formula	space group	system	functional	result
Ni3PdPt4Ge8	No. 8	Co on the Ni site (site 3 of 3), 1 out of 6	DFT (r2SCAN)	electronic density of states near the Fermi level (within about 0.4 eV) 0.279 states/eV per atom
RuMg2H6	No. 225	-	hybrid DFT (HSE06)	cell volume per atom 8 Å^3/atom
TaPt3Ni	C2/c	(001) surface, 8.9 Å film	DFT (r2SCAN)	γ_surf 2.1 J/m^2
Ag2PdY3(110) surface	No. 123	5.0 Å thick layer	hybrid DFT (HSE06)	E_vac − EF 3.1 eV